When Ba4SSe3 in R-3m is calculated with hybrid DFT (HSE06), the V/N is 35.6 Å3/atom.
We ran r²SCAN+rVV10 on AsSe2 in C2/m, no. 12 and found that its V/N is 25.6 Å3/atom.
When O6PbRa2Te in Fm-3m, no. 225 is calculated with r²SCAN+rVV10, the V/N is 16.6 Å3/atom.
We ran SevenNet-l3i5+D3(BJ) (machine-learned potential) on RbNaLiAsCl6 in R3 and found that its V/N is 28.3 Å3/atom.